{"compound": "Ni₃Sc₇", "space_group": "P6₃mc, #186", "method": "DFT (r2SCAN)", "magnetisation [T]": 0.15, "spin polarisation at Fermi level [%]": 27}
{"compound": "IrLi₅O₆", "space_group": "C2/m, #12", "method": "DFT (r2SCAN)", "nearest neighbours (Ir–O) [Å]": 1.89, "nearest neighbours (Li–O) [Å]": 2.03}
{"compound": "CuIP₄Se₃", "space_group": "Cmce, #64", "method": "r2SCAN+rVV10 shifted to the HSE06 gap", "refractive index at long wavelengths": 2.66, "electronic permittivity": 7.06, "refractive index at 589 nm": 2.97, "birefringence at long wavelengths": 0.261, "birefringence at 589 nm": 0.429, "onset of direct absorption at 1 per μm [eV]": 2.28}
{"compound": "TlMgPuBr6", "space_group": "P-31c", "method": "r2SCAN+U", "magnetisation [T]": 0.18}
{"compound": "spinel CdIn₂O₄", "space_group": "Fd3̄m, #227", "method": "DFT (r2SCAN)", "mean Bader charge (Cd) [e]": 1.28, "mean Bader charge (In) [e]": 1.93, "mean Bader charge (O) [e]": -1.29}
{"compound": "Bi₂Pd₉Sn", "space_group": "P4/mmm, #123", "method": "DFT (r2SCAN)", "remark": "metallic, and in good metals electrons carry most of the heat", "bulk over shear modulus": 3.81, "longitudinal sound speed [km/s]": 4.02, "transverse sound speed [km/s]": 1.77, "mean sound speed [km/s]": 2.00, "Debye temperature [K]": 233, "minimum lattice thermal conductivity [W/(m K)]": 0.64}
{"compound": "AgPbPuO5", "space_group": "C2/c", "method": "r2SCAN+U", "electrons per atom (filled shells, Ag 4d)": 9.7, "band centre from the valence band top (filled shells, Ag 4d) [eV]": -2.08, "electrons per atom (filled shells, Pb 6s)": 1.8, "band centre from the valence band top (filled shells, Pb 6s) [eV]": -5.62, "electrons per atom (filled shells, Pb 6p)": 0.8, "band centre from the valence band top (filled shells, Pb 6p) [eV]": -3.25}
{"compound": "Cl₆InSnTl", "space_group": "P312, #149", "method": "r2SCAN+rVV10", "hole mass (in the ab plane) [m_e]": 5.1, "hole mass (along c) [m_e]": 4.2}